When P_N in Ti3Ga2N (space group P4_132, no. 213) (1 in 4) is calculated with DFT (r2SCAN), the a is 6.954 angstrom, the average bond length at the dopant site (6 nearest neighbors) is 2.357 angstrom and the ΔV/V (per-atom volumes) is 5.350 %.
When MgCdSSe (space group Pmn2_1, no. 31) is calculated with DFT (PBEsol), the computed minimum direct band gap is 1.404 eV.
We ran DFT (LDA) on Nb2CoRh (space group C2/m) and found that its average DOS within approximately ±0.4 eV of the Fermi level is 1.074 states/eV per atom.
We ran DFT (PBEsol) on Ir_Pt in TiMnPtAl (space group F-43m, no. 216) (1 in 8) (remark: doubtful: the moment doesn't fit the electron count, so bands are partly filled on this k-mesh) and found that its computed highest occupied to lowest unoccupied eigenvalue gap is 0.000 eV.
When a two-dimensional crystal of VSe2 (space group P6_3/mmc, no. 194) (4 layers) is calculated with rVV10, the net magnetization is 0.28 μB/atom.
We ran hybrid DFT (HSE06) on Zr5Mo(101) (space group P4/mmm, no. 123) (12.7 Å film) (remark: doubtful: the cells may differ in a second way, such as a distortion that only some of them made, so their differences needn't come from the stated change) and found that its average DOS within approximately ±0.2 eV of the Fermi level is 0.862 states/eV per atom.
When neutral N_i in LaFe3Ge2 (space group P6_3/mmc, no. 194) (36-atom cell) is calculated with HSE12 (remark: doubtful), the total magnetization of the cell is 49.26 μ_B.
We ran HSE12s on the (10-10) surface of Pd5Sn (space group R32) (4.2 Å film) (remark: doubtful: it includes the strain energy of another functional's geometry) and found that its surface energy is 1.41 J/m^2.
When Cr_Al in Ti5Al2C3 (space group R-3m, no. 166) (1 in 8) is calculated with hybrid DFT (HSE06), the average DOS within approximately ±0.4 eV of the Fermi level is 0.297 states/eV per atom, the spin polarisation of the electronic states near the Fermi level is 2.19 %, the total magnetization of the cell is 3.588 μ_B and the highest spin moment of any atom is 3.957 μ_B.
When ordered Mg0.5Cd0.5S(100) (space group P-4m2, no. 115) (18.3 Å film) is calculated with hybrid DFT (HSE06), the CBM depth below vacuum is 3.65 eV.
We ran DFT (PBEsol) on Ni2Al (space group Pnma, no. 62) and found that its enthalpy of formation is -0.53 eV/atom.
As measured, undoped Bi2Ti4O11 (monoclinic, C2/c) has an optical gap of 3.24 eV (powder, UV-Vis diffuse reflectance). When P substituting for O (site 5 of 6) in Bi2Ti4O11 (space group P-1) (1 in 22) is calculated with hybrid DFT (HSE06), the computed largest spacing between adjacent energy levels near the Fermi level is 1.205 eV, the computed highest occupied to lowest unoccupied eigenvalue gap is 1.205 eV, the total magnetization of the cell is 1 μ_B and the highest spin moment of any atom is 0.279 μ_B.
When the (101) surface of Li2GeF6 (space group P42/mnm) (8.1 Å film) is calculated with DFT (r2SCAN), the E_vac − E_VBM is 9.34 eV.
We ran hybrid DFT (HSE06) on Ni4Au3 (space group I4/mmm, no. 139) (remark: doubtful: the cells may be in different spin or electronic states, so their differences needn't come from the stated change) and found that its average DOS within approximately ±0.2 eV of the Fermi level is 0.266 states/eV per atom, its spin polarisation of the electronic states near the Fermi level is -30.39 % and its highest spin moment of any atom is 0.846 μ_B.
We ran DFT (LDA) on Zr4CN3(110) (space group P4/mmm, no. 123) (4.6 Å film) (remark: doubtful: it includes the strain energy of another functional's geometry) and found that its surface energy is 1.96 J/m^2.
We ran MS0 on La2Se3(0001) (space group R-3c, no. 167) (9.8 Å film) (remark: doubtful: it includes the strain energy of another functional's geometry) and found that its surface energy is 0.26 J/m^2.
We ran TPSS on KCl2(010) (space group C2/m, no. 12) (8.6 Å film) and found that its CBM depth below vacuum is 3.55 eV.
When the (010) surface of LuBiO4 (space group C2/c) (16.4 Å film) is calculated with DFT (PBEsol), the CBM depth below vacuum is 6.47 eV.
When Sc4Ge2O (space group I4/mmm, no. 139) is calculated with vdW-DF-cx, the average DOS within approximately ±0.4 eV of the Fermi level is 0.780 states/eV per atom.
We ran hybrid DFT (HSE06) on Sn substituting for Si in TiSi2 (space group P3212) (1 in 18) and found that its average DOS within approximately ±0.4 eV of the Fermi level is 0.316 states/eV per atom.
We ran hybrid DFT (HSE06) on PdCuZnAl(110) (space group P4mm, no. 99) (12.9 Å film) (remark: doubtful) and found that its average DOS within approximately ±0.2 eV of the Fermi level is 0.257 states/eV per atom.
When Cd2MgZnO4 (space group P1, no. 1) is calculated with DFT (LDA) (remark: doubtful: it includes the strain energy of another functional's geometry), the mixing enthalpy with respect to Cm CdZnO2 and Cm CdMgO2 is 0.754 meV per atom.
We ran DFT (PBEsol) on the (001) surface of TiMoSi (space group Pnma) (12.0 Å film) and found that its average DOS within approximately ±0.2 eV of the Fermi level is 0.616 states/eV per atom.
We ran DFT (PBEsol) on a neutral C-on-P antisite in Sr2Lu2CP2 (space group P-6m2) (under -0.75% of biaxial strain in the (0001) plane (on the ordered crystal's own axes), 28-atom cell) and found that its average DOS within approximately ±0.4 eV of the Fermi level is 0.490 states/eV per atom.
We ran PET-OMat-S (machine-learned potential) on Ag3Zn3Al (space group P6_3/m, no. 176) (remark: without LO-TO splitting) and found that its ω_max(Γ) is 197 cm^-1.
When Zr3Ta2WC6 (space group P1) is calculated with DFT (PBEsol), the average DOS within approximately ±0.4 eV of the Fermi level is 0.308 states/eV per atom.
We ran hybrid DFT (HSE06) on MgScAg2F7 (space group Imm2) and found that its a is 7.457 angstrom, its lattice parameter b is 10.58 angstrom and its length of lattice vector c is 7.895 angstrom.
When Li3Ba2TaN4(001) (space group C2/c, no. 15) (19.2 Å film) is calculated with DFT (PBEsol), the E_vac − E_VBM is 3.09 eV.
When AgZn2Ga (space group P4/mmm) is calculated with DFT (LDA) (remark: doubtful: it includes the strain energy of another functional's geometry), the enthalpy of formation is 0.01 eV/atom.
We ran DFT (PBEsol) on the (110) surface of NaBaHgBi (space group F-43m) (8.5 Å film) and found that its surface energy is 0.43 J/m^2.
We ran hybrid DFT (HSE06) on MgCdZn4S2Se4 (space group P1, no. 1) and found that its isotropic shear modulus μ (Hill approximation) is 25.37 GPa, its Young's modulus E in the Hill approximation is 66.82 GPa, its mixing enthalpy with respect to Cm MgZn2SSe2 and Cm CdZn2SSe2 is 0.164 meV per atom, its Poisson's ratio (Hill) is 0.317, its polycrystalline P-wave velocity is 4.537 km s⁻¹ and its transverse wave speed cT in a polycrystalline solid is 2.348 km s⁻¹.
When Rh3Ni(110) (space group Pmmm, no. 47) (10.8 Å film) is calculated with DFT (PBEsol), the average nearest-neighbor distance ⟨dNN⟩ is 2.574 angstrom, the vertical distance between the film's topmost and bottommost nuclei is 8.542 angstrom and the minimum atomic pair distance r_min is 2.546 angstrom.